CaCdGeP$_{2}$ [P6$_{3}$mc], Au at the Cd position, 1 out of 6
functional: PBE+D3
remark: doubtful: it includes the strain energy of another functional's geometry
ΔE$_{sub}$: 0.30 eV